Computed values

At the r2SCAN level, BaRhPt2Ga4 (R-3m) shows a CIELAB lightness L* of 76, an a* (CIELAB colour) of -2, a b* of 13 and a chroma (C*ab) of 13.

At the r2SCAN level, Sc3RuAl3Sn2 (P-62m) shows a CIELAB lightness L* of 73, an a* (CIELAB colour) of 0.00, a b* of -7 and a chroma (C*ab) of 7.

According to r2SCAN, Pd6Zn5As (Immm) has a CIELAB lightness L* of 80, an a* (CIELAB colour) of 5, a b* of 10 and a chroma (C*ab) of 11.

At the r2SCAN level, Ti4Ru5Zn (P4/mmm) shows a CIELAB lightness L* of 81, an a* (CIELAB colour) of -1, a b* of -1 and a chroma (C*ab) of 2.

According to r2SCAN, VGe (P2_13) has a CIELAB lightness L* of 76, an a* (CIELAB colour) of -2, a b* of 1 and a chroma (C*ab) of 2.

According to r2SCAN, Ni7As2Te (I4/mmm) has a CIELAB lightness L* of 75, an a* (CIELAB colour) of 3, a b* of 10 and a chroma (C*ab) of 10.

At the r2SCAN level, Hf4MoIn3 (P4/mmm) shows a CIELAB lightness L* of 78, an a* (CIELAB colour) of 2, a b* of 2 and a chroma (C*ab) of 3.

At the r2SCAN level, Pd2Zn3 (R-3m) shows a CIELAB lightness L* of 85, an a* (CIELAB colour) of -2, a b* of 14 and a chroma (C*ab) of 14.